Calculated properties

Mo in place of one Al atom 4.2 Å below the Al/Ni-terminated NiAl(110) surface
functional: rev-vdW-DF2
height of Mo above the clean surface's top atoms: -4.12 Å
displacement of Mo from the lattice site: 0.05 Å
distance from Mo to the nearest Ni: 2.49 Å
distance from Mo to the nearest Al: 2.88 Å
Bader charge of Mo: 0.37 e
largest displacement of a host atom: 0.06 Å

Mo in place of one Ru atom in the top plane of the stepped Ru(10-15) surface
functional: rev-vdW-DF2
height of Mo above the clean surface's top atoms: -0.01 Å
displacement of Mo from the lattice site: 0.05 Å
distance from Mo to the nearest Ru: 2.50 Å
Bader charge of Mo: 0.57 e
largest displacement of a host atom: 0.02 Å

one Mo atom filling a single Si vacancy 4.9 Å beneath the Ni/Si-terminated (111) facet of NiSi, axis convention b < a < c
functional: rev-vdW-DF2
height of Mo above the clean surface's top atoms: -4.50 Å
displacement of Mo from the lattice site: 0.49 Å
distance from Mo to the nearest Ni: 2.44 Å
distance from Mo to the nearest Si: 2.59 Å
Bader charge of Mo: 0.64 e
largest displacement of a host atom: 0.61 Å

Mo in place of one Si atom 1.5 Å below the Si-terminated CoSi2(111) surface
functional: rev-vdW-DF2
height of Mo above the clean surface's top atoms: -1.32 Å
displacement of Mo from the lattice site: 0.14 Å
distance from Mo to the nearest Co: 2.31 Å
distance from Mo to the nearest Si: 2.61 Å
Bader charge of Mo: 0.65 e
largest displacement of a host atom: 0.07 Å

substitutional Mo on the Rh site 0.8 Å below the Si-terminated (011) surface of MnP-type RhSi, axis convention b < a < c
functional: rev-vdW-DF2
height of Mo above the clean surface's top atoms: -0.75 Å
displacement of Mo from the lattice site: 0.04 Å
distance from Mo to the nearest Si: 2.44 Å
distance from Mo to the nearest Rh: 2.82 Å
Bader charge of Mo: 0.28 e
largest displacement of a host atom: 0.15 Å

Mo in place of one Si atom in the top plane of the Si-terminated hexagonal MoSi2(10-11) surface
functional: rev-vdW-DF2
height of Mo above the clean surface's top atoms: -0.06 Å
displacement of Mo from the lattice site: 0.21 Å
distance from Mo to the nearest Si: 2.46 Å
distance from Mo to the nearest Mo: 2.48 Å
Bader charge of Mo: 0.23 e
largest displacement of a host atom: 0.30 Å

substitutional Mo on one Al site 4.0 Å below the Al-terminated Al3Ti(110) surface
functional: rev-vdW-DF2
height of Mo above the clean surface's top atoms: -3.95 Å
displacement of Mo from the lattice site: 0.02 Å
distance from Mo to the nearest Ti: 2.71 Å
distance from Mo to the nearest Al: 2.83 Å
Bader charge of Mo: -0.98 e
largest displacement of a host atom: 0.07 Å